Computed values

Q: What does r2SCAN+rVV10 give for initially bare W(110), after adsorbing 7.1 S per nm² (0.85 nm² cell) (remark: from a provisional projection)?
A: The mean ICOHP of the intact back bonds to W before the modification (surface W bonded to 2 S of the added atoms) is -2.60 eV and the mean ICOHP of the intact back bonds to W after the modification (surface W bonded to 2 S of the added atoms) is -2.29 eV.